First-principles data

## HfO2 (Pca21), Sr on Hf's site next to Ta on Hf's site
PBE0 results
remark: some electrons of Sr_Hf–Ta_Hf(-6) may be the host's own; Sr_Hf–Ta_Hf(-6) may not be converged; some electrons of Ta_Hf(-4) may be the host's own
binding energy (energy released on pairing) for Sr_{Hf}[2-] + Ta_{Hf}[4-] ⇌ (Sr_{Hf}-Ta_{Hf})[6-]: -0.93 eV

## Ge (germanium), interstitial hafnium diffusion, q = +2, unpaired electrons: 2
HSE results
migration barrier for 3D diffusion: 1.66 eV

## BaSrAg₂P₂ (101̄2) surface (P3̄m1), P-terminated, with Ag beneath, from the bulk band edges
HSE results
EA: 2.3 eV

## ScRh6P4 (P-6), (20-21) surface, ending in P over Rh
r²SCAN results
vacuum work function: 4.7 eV

## CdP₂ (cadmium diphosphide) (Pna2₁), cadmium-site vacancy
r2SCAN with HSE06 band edges results
remark: further charges may be stable
N_unpaired (q = 0): 0.00
N_unpaired (q = -1): 1
N_unpaired (q = -2): 0.00

## BaNb2O4 (Pbcm), N on O's site, site 8e at 0.01 0.15 0.5, in the growth that favours it most
r2SCAN with HSE06 band edges results
formation energy at the VBM for charge state 0: 1.31 eV
formation energy at the VBM for charge state -1: 1.35 eV

## MoN (molybdenum mononitride) (P6₃/mmc), dilute Ru solute
r²SCAN results
remark: it replaces Mo; with a chemical potential of 0.0 eV for the replaced atom
heat of solution ΔH_sol from the pure element: 1.78 eV

## CaSnF6 (Fm-3m)
r2SCAN with HSE06 band edges results
remark: only lower bounds
EC − EF at the n-type dopability limit: 1.14 eV